[DFT-r2SCAN] monoclinic dicalcium diborate (Ca₂B₂O₅) [P2₁/c]: B 2p PDOS per atom integrated over occupied states = 1.1, centroid of the occupied B 2p PDOS (E_VBM = 0) = -4.18 eV, O 2p PDOS per atom integrated over occupied states = 5.1, centroid of the occupied O 2p PDOS (E_VBM = 0) = -2.42 eV
[r2SCAN+U+rVV10] triclinic CsMn₂PdBr₈ (cesium manganese palladium bromide) [P1̄]: Br 4p PDOS per atom integrated over occupied states = 5.5, centroid of the occupied Br 4p PDOS (E_VBM = 0) = -2.11 eV
[DFT-r2SCAN] monoclinic intermetallic Y₃Cu₂Sn₄ [C2/m]: Y 4d PDOS per atom integrated over occupied states = 2.2, occupied Y 4d band center relative to the Fermi level = -2.38 eV, Cu 3d PDOS per atom integrated over occupied states = 9.7, occupied Cu 3d band center relative to the Fermi level = -3.56 eV, Sn 5s PDOS per atom integrated over occupied states = 1.4, occupied Sn 5s band center relative to the Fermi level = -7.87 eV
[r2SCAN+rVV10] cubic Rb₂Hg(CN)₄: N 2p PDOS per atom integrated over occupied states = 3.6, centroid of the occupied N 2p PDOS (E_VBM = 0) = -1.74 eV
[DFT-r2SCAN] rhombohedral intermetallic RhCu₆ [R3̄m]: Rh 4d PDOS per atom integrated over occupied states = 8.7, occupied Rh 4d band center relative to the Fermi level = -2.26 eV, Cu 3d PDOS per atom integrated over occupied states = 9.8, occupied Cu 3d band center relative to the Fermi level = -2.80 eV
[DFT-r2SCAN] tetragonal Pt₂CuGe (platinum copper germanide) [P4/mmm]: Ge 4p PDOS per atom integrated over occupied states = 2.8, occupied Ge 4p band center relative to the Fermi level = -5.48 eV
[r2SCAN+U+rVV10] monoclinic KCoScCl₆ (potassium cobalt scandium chloride) [C2]: K 3p PDOS per atom integrated over occupied states = 6.0, centroid of the occupied K 3p PDOS (E_VBM = 0) = -11.33 eV, Co 3d PDOS per atom integrated over occupied states = 7.2, centroid of the occupied Co 3d PDOS (E_VBM = 0) = -2.67 eV, Sc 3d PDOS per atom integrated over occupied states = 1.5, Cl 3p PDOS per atom integrated over occupied states = 5.6
[DFT-r2SCAN] monoclinic LiCeZrN₃ (lithium cerium zirconium nitride) [P2₁/m]: N 2p PDOS per atom integrated over occupied states = 4.1, centroid of the occupied N 2p PDOS (E_VBM = 0) = -1.78 eV